SiO2 (amorphous, densified), one Ne atom, at one cell's bottleneck, in a ring of 10 Si and 10 O atoms, centred 1.84 Å from the nearest atom of the undisturbed glass, closest contact Ne to O 2.28 Å, at the transition state / r²SCAN+rVV10 (remark: the glass is a bond-switching model) / harmonic wavenumber ν̃ of the highest-frequency guest mode in a rigid glass matrix: 340 1/cm / rigid-host harmonic frequency ω of guest mode 2 (in descending order of frequency): 170 1/cm
porous organosilicate glass (SiCOH) with two methyl groups to three Si (modelled as Si27C18O45H54), one Ar atom, at one cell's bottleneck, centred 2.87 Å from the nearest atom of the undisturbed glass, closest contact Ar to H 2.98 Å, at the transition state / r²SCAN+rVV10 (remark: the glass is a bond-switching model; the top is approximate, as no saddle converged) / harmonic wavenumber ν̃ of the highest-frequency guest mode in a rigid glass matrix: 30 1/cm / rigid-host harmonic frequency ω of guest mode 2 (in descending order of frequency): 20 1/cm